transition-state theory on rev-vdW-DF2//r2SCAN+rVV10 gives the etch step (*O)3SiCl + H2O(g) → (*O)3Si(OH) + HCl(g) (H2O replacing Cl) on α-cristobalite SiO2(101) with 4.9 Cl per nm² (1.63 nm² cell) (remark: r2SCAN+rVV10 missed its lab check on barriers; a higher saddle may lie on the way) a lg(r/s⁻¹) per free surface site at 25 °C, starting from the gas at a pressure of 1 Torr of -8.0, a lg(r/s⁻¹) per free surface site at 250 °C, starting from the gas at a pressure of 1 Torr of -3.7, a lg(r/s⁻¹) per free surface site at 600 °C, starting from the gas at a pressure of 1 Torr of -1.3 and a log10 of the surface reaction rate constant in s⁻¹ at 25 °C, from the adsorbed state of -0.9.

transition-state theory on rev-vdW-DF2//r2SCAN+rVV10 gives the etch step (*Si)2(*SiH)Si(OH) + HCl(g) → (*Si)2(*SiH)SiCl + H2O(g) (HCl replacing OH) on OH/H-terminated Si(100)-(2×1), one OH and one H per dimer, with the OH groups all on one side of the row (simulation cell with a 1.18 nm² cross-section parallel to the surface) (remark: r2SCAN+rVV10 missed its lab check on barriers) a lg(r/s⁻¹) per free surface site at 25 °C, starting from the gas at a pressure of 1 Torr of -0.6, a lg(r/s⁻¹) per free surface site at 250 °C, starting from the gas at a pressure of 1 Torr of 0.5, a lg(r/s⁻¹) per free surface site at 600 °C, starting from the gas at a pressure of 1 Torr of 1.2, a log10 of the surface reaction rate constant in s⁻¹ at 25 °C, from the adsorbed state of 1.7, a log10 of the surface reaction rate constant in s⁻¹ at 250 °C, from the adsorbed state of 6.2 and a log10 of the surface reaction rate constant in s⁻¹ at 600 °C, from the adsorbed state of 8.6.

transition-state theory on rev-vdW-DF2//r2SCAN+rVV10 predicts that the reaction Si-H* + Si2Cl6 → Si-Si(SiCl3)Cl2* + HCl (ligand exchange on a hydrogen-ended surface; SiCl3 = trichlorosilyl) on 4H-SiC(0001), with one H on each top Si atom (calculated in a cell of 0.98 square nanometers) (remark: not checked against measurements; on the hexagonally stacked one of this polytype's two terraces) has a lg(r/s⁻¹) per vacant site for reaction from the gas phase at 100 °C and 1 Torr of -37.3, a lg(r/s⁻¹) per vacant site for reaction from the gas phase at 200 °C and 1 Torr of -29.2, a lg(r/s⁻¹) per vacant site for reaction from the gas phase at 300 °C and 1 Torr of -23.9, a lg(r/s⁻¹) per vacant site for reaction from the gas phase at 400 °C and 1 Torr of -20.2, a base-10 logarithm of the forward reaction rate constant (s⁻¹) from the adsorbed complex at 100 °C of -29.5 and a base-10 logarithm of the forward reaction rate constant (s⁻¹) from the adsorbed complex at 200 °C of -20.6.

transition-state theory on ωB97M-V//r2SCAN+rVV10 with a CCSD(T) cluster correction gives the reaction Si3H8(g) + H* → SiH3* + Si2H6(g) (exchange with a surface group; the two bonds swap partners) at a surface Ge atom on H-covered Ge(110) (cell cross-section 1.36 nm² parallel to the surface) (remark: not checked against measurements; a lower path may exist) a log rate (base 10, s⁻¹ per free site) with the gas at 1 Torr as the initial state, at 300 °C of -17.5, a log rate (base 10, s⁻¹ per free site) with the gas at 1 Torr as the initial state, at 400 °C of -14.7, a log rate (base 10, s⁻¹ per free site) with the gas at 1 Torr as the initial state, at 500 °C of -12.6, a log10 of the surface reaction rate constant in s⁻¹, starting from the adsorbed state, at 300 °C of -9.5, a log10 of the surface reaction rate constant in s⁻¹, starting from the adsorbed state, at 400 °C of -6.2 and a log10 of the surface reaction rate constant in s⁻¹, starting from the adsorbed state, at 500 °C of -3.8.

transition-state theory on RPBE//r2SCAN+rVV10 gives the reaction Si2H6(g) → SiH3* + SiH3* (dissociative adsorption) at the two atoms of one dimer (bare Ge and bare Ge) on strained Si0.5Ge0.5(001)-(2×1):H, lattice-matched in plane to Si (−2.0%), with the reaction site excluded from the H coverage (cell cross-section 2.36 nm² parallel to the surface) (remark: r2SCAN+rVV10 missed its lab check on barriers; one random arrangement of the alloy) a log rate (base 10, s⁻¹ per free site) with the gas at 1 Torr as the initial state, at 400 °C of -6.4, a log rate (base 10, s⁻¹ per free site) with the gas at 1 Torr as the initial state, at 600 °C of -4.5, a log rate (base 10, s⁻¹ per free site) with the gas at 1 Torr as the initial state, at 800 °C of -3.3 and a log rate (base 10, s⁻¹ per free site) with the gas at 1 Torr as the initial state, at 1000 °C of -2.5.

transition-state theory on HSE06-D3(BJ)//r2SCAN+rVV10 predicts that the ligand transfer F* + AlCl(CH3)2 → CH3* + AlFCl(CH3), which hands CH3 to a top Y atom (originally bonded to 8 F) on YF3(010) surface (simulation cell with a 1.66 nm² cross-section parallel to the surface) (remark: r2SCAN+rVV10 missed its lab check on barriers; a higher saddle may lie on the way; a lower path may exist; the products lie above the transition state) has a lg(r/s⁻¹) per free surface site at 350 °C, starting from the gas at a pressure of 1 Torr of -0.2, a log10 of the surface reaction rate constant in s⁻¹ at 150 °C, from the adsorbed state of -5.3, a log10 of the surface reaction rate constant in s⁻¹ at 250 °C, from the adsorbed state of -1.9 and a log10 of the surface reaction rate constant in s⁻¹ at 350 °C, from the adsorbed state of 0.3.

transition-state theory on r2SCAN+rVV10 predicts that the reaction Ga(CH3)3(g) + H* → Ga(CH3)2* + CH4(g) (exchange with a surface group; the molecule's C atom bonds to the surface group's H atom, and the rest of the molecule stays on the surface) at a surface P atom on H-covered GaP(001)-2×2 (one H on each dimer, 1.18 nm² cell) (remark: not checked against measurements) has a log rate (base 10, s⁻¹ per free site) with the gas at 1 Torr as the initial state, at 400 °C of -1.8, a log rate (base 10, s⁻¹ per free site) with the gas at 1 Torr as the initial state, at 550 °C of -1.4, a log rate (base 10, s⁻¹ per free site) with the gas at 1 Torr as the initial state, at 700 °C of -1.1, a log10 of the surface reaction rate constant in s⁻¹, starting from the adsorbed state, at 400 °C of 4.5, a log10 of the surface reaction rate constant in s⁻¹, starting from the adsorbed state, at 550 °C of 6.0 and a log10 of the surface reaction rate constant in s⁻¹, starting from the adsorbed state, at 700 °C of 7.0.

transition-state theory on rev-vdW-DF2//r2SCAN+rVV10 gives the reaction SiH4(g) → SiH3* + H* (dissociative adsorption; SiH3 goes to the P atom and H to the In atom) at two top atoms that surface each other across a trough (bare In and bare P) on clean InP(110) (1.47 nm² cell) (remark: r2SCAN+rVV10 missed its lab check on barriers) a lg(r/s⁻¹) per vacant site for reaction from the gas phase at 400 °C and 1 Torr of 1.0, a lg(r/s⁻¹) per vacant site for reaction from the gas phase at 550 °C and 1 Torr of 1.2, a lg(r/s⁻¹) per vacant site for reaction from the gas phase at 700 °C and 1 Torr of 1.4, a base-10 logarithm of the forward reaction rate constant (s⁻¹) from the adsorbed complex at 400 °C of 7.7, a base-10 logarithm of the forward reaction rate constant (s⁻¹) from the adsorbed complex at 550 °C of 8.2 and a base-10 logarithm of the forward reaction rate constant (s⁻¹) from the adsorbed complex at 700 °C of 8.6.

transition-state theory on ωB97M-V//r2SCAN+rVV10 predicts that the etch step Cl2(g) → Cl (on 1 O) + Cl (on 1 Ti) (Cl2 breaking its Cl-Cl bond) on bare anatase TiO2 (101) slab (simulation cell with a 1.16 nm² cross-section parallel to the surface) (remark: not checked against measurements) has a lg(r/s⁻¹) per free surface site at 25 °C, starting from the gas at a pressure of 1 Torr of -9.3, a lg(r/s⁻¹) per free surface site at 250 °C, starting from the gas at a pressure of 1 Torr of -4.3, a lg(r/s⁻¹) per free surface site at 600 °C, starting from the gas at a pressure of 1 Torr of -1.5, a log10 of the surface reaction rate constant in s⁻¹ at 25 °C, from the adsorbed state of -6.2, a log10 of the surface reaction rate constant in s⁻¹ at 250 °C, from the adsorbed state of 1.5 and a log10 of the surface reaction rate constant in s⁻¹ at 600 °C, from the adsorbed state of 5.7.

transition-state theory on ωB97M-V//r2SCAN+rVV10 predicts that the reaction Al(CH3)3(g) + NH2* → NH(Al(CH3)2)* + CH4(g) (exchange with a surface group; the two bonds swap partners) at a surface Ga atom on otherwise H-covered GaN(0001) (H on three top atoms in four, a neighbouring Ga bears H, 1.05 nm² cell) (remark: not checked against measurements; other bonds change too; the surface rearranged as it relaxed) has a log rate (base 10, s⁻¹ per free site) with the gas at 1 Torr as the initial state, at 700 °C of 1.4, a log rate (base 10, s⁻¹ per free site) with the gas at 1 Torr as the initial state, at 900 °C of 1.1 and a log rate (base 10, s⁻¹ per free site) with the gas at 1 Torr as the initial state, at 1100 °C of 1.0.

transition-state theory on HSE06-D3(BJ)//r2SCAN+rVV10 predicts that the etch step (*N)2(*NH)SiF + HF(g) → (*N)2SiF2···*NH2 (HF adding across the Si-N back bond (to *NH); biaxially strained by +4%) on β-Si3N4(0001) with 6.0 × 10¹⁴ NH2/cm² and 6.0 × 10¹⁴ NH/cm² (computational cell spanning 1.62 nm² in the surface plane) (remark: r2SCAN+rVV10 missed its lab check on barriers; a higher saddle may lie on the way) has a log10 of the rate of passage through the TS in s⁻¹ per free site from the gas-phase reactant at 1 Torr and 250 °C of -4.2, a log10 of the rate of passage through the TS in s⁻¹ per free site from the gas-phase reactant at 1 Torr and 600 °C of -1.6, a log10 k (k in s⁻¹, reaction from the adsorbed state, 25 °C) of -9.8, a log10 k (k in s⁻¹, reaction from the adsorbed state, 250 °C) of -0.3 and a log10 k (k in s⁻¹, reaction from the adsorbed state, 600 °C) of 4.8.

transition-state theory on rev-vdW-DF2//r2SCAN+rVV10 predicts that the reaction O-H* + Si2Cl6 → O-Si(SiCl3)Cl2* + HCl (first ligand exchange; SiCl3 = trichlorosilyl) on hydroxylated β-Ga2O3(010) with 5.8 terminal and 5.8 bridging OH/nm² (cell cross-section 1.37 nm² parallel to the surface) (remark: r2SCAN+rVV10 missed its lab check on barriers; a lower path may exist) has a log rate (base 10, s⁻¹ per free site) with the gas at 1 Torr as the initial state, at 200 °C of 4.0, a log rate (base 10, s⁻¹ per free site) with the gas at 1 Torr as the initial state, at 300 °C of 3.1, a log rate (base 10, s⁻¹ per free site) with the gas at 1 Torr as the initial state, at 400 °C of 2.5, a log10 of the surface reaction rate constant in s⁻¹, starting from the adsorbed state, at 100 °C of 11.3, a log10 of the surface reaction rate constant in s⁻¹, starting from the adsorbed state, at 200 °C of 11.6 and a log10 of the surface reaction rate constant in s⁻¹, starting from the adsorbed state, at 300 °C of 11.8.

transition-state theory on r2SCAN+rVV10 predicts that the ligand transfer F* + GeCl4 → Cl* + GeFCl3, which hands Cl to a top Zn atom (originally bonded to 4 F and 1 O) on fluorinated wz-ZnO(10-10), 11.9 F nm⁻² (simulation cell with a 1.34 nm² cross-section parallel to the surface) (remark: this method missed its lab check on barriers; the surface is metastable, as it has a lower form) has a lg(r/s⁻¹) per free surface site at 150 °C, starting from the gas at a pressure of 1 Torr of 0.8, a lg(r/s⁻¹) per free surface site at 250 °C, starting from the gas at a pressure of 1 Torr of 0.9, a lg(r/s⁻¹) per free surface site at 350 °C, starting from the gas at a pressure of 1 Torr of 0.9, a log10 of the surface reaction rate constant in s⁻¹ at 150 °C, from the adsorbed state of 5.9, a log10 of the surface reaction rate constant in s⁻¹ at 250 °C, from the adsorbed state of 7.0 and a log10 of the surface reaction rate constant in s⁻¹ at 350 °C, from the adsorbed state of 7.8.

transition-state theory on r2SCAN+rVV10 gives the ligand transfer F* + SOCl2 → Cl* + SOFCl, which hands Cl to a top Hf atom (originally bonded to 5 F and 1 O) on F-covered amorphous HfO2 (6.7 F atoms/nm²) (simulation cell with a 1.19 nm² cross-section parallel to the surface) (remark: this method missed its lab check on barriers; a higher saddle may lie on the way; a lower path may exist; one patch of a glass that a learned potential made; the barrier may be largely the molecule's release from another site; the surface is metastable, as it has a lower form) a lg(r/s⁻¹) per free surface site at 150 °C, starting from the gas at a pressure of 1 Torr of -3.9, a lg(r/s⁻¹) per free surface site at 250 °C, starting from the gas at a pressure of 1 Torr of -3.0, a lg(r/s⁻¹) per free surface site at 350 °C, starting from the gas at a pressure of 1 Torr of -2.3, a log10 of the surface reaction rate constant in s⁻¹ at 150 °C, from the adsorbed state of -2.2, a log10 of the surface reaction rate constant in s⁻¹ at 250 °C, from the adsorbed state of 0.6 and a log10 of the surface reaction rate constant in s⁻¹ at 350 °C, from the adsorbed state of 2.6.

transition-state theory on r2SCAN+rVV10 predicts that the etch step HF(g) → F (on 1 Ir) + H (on 1 O) (HF splitting its H-F bond, starting over Ir and O) on Ir(111), with a quarter layer of O in fcc hollows (2×2) (simulation cell with a 1.02 nm² cross-section parallel to the surface) (remark: not checked against measurements) has a lg(r/s⁻¹) per free surface site at 250 °C, starting from the gas at a pressure of 1 Torr of 4.4, a lg(r/s⁻¹) per free surface site at 600 °C, starting from the gas at a pressure of 1 Torr of 3.7, a log10 of the surface reaction rate constant in s⁻¹ at 25 °C, from the adsorbed state of 9.3, a log10 of the surface reaction rate constant in s⁻¹ at 250 °C, from the adsorbed state of 10.3 and a log10 of the surface reaction rate constant in s⁻¹ at 600 °C, from the adsorbed state of 10.8.

transition-state theory on rev-vdW-DF2//r2SCAN+rVV10 gives the ligand transfer O* + SO2Cl2 → O-SO2Cl* + Cl*, which hands Cl to a top Al atom (originally bonded to 3 O) on clean amorphous Al2O3 surface (simulation cell with a 1.11 nm² cross-section parallel to the surface) (remark: not checked against measurements; a higher saddle may lie on the way; one patch of a glass that a learned potential made) a lg(r/s⁻¹) per free surface site at 150 °C, starting from the gas at a pressure of 1 Torr of 1.8, a lg(r/s⁻¹) per free surface site at 250 °C, starting from the gas at a pressure of 1 Torr of 1.6, a lg(r/s⁻¹) per free surface site at 350 °C, starting from the gas at a pressure of 1 Torr of 1.5, a log10 of the surface reaction rate constant in s⁻¹ at 150 °C, from the adsorbed state of 7.0, a log10 of the surface reaction rate constant in s⁻¹ at 250 °C, from the adsorbed state of 8.3 and a log10 of the surface reaction rate constant in s⁻¹ at 350 °C, from the adsorbed state of 9.2.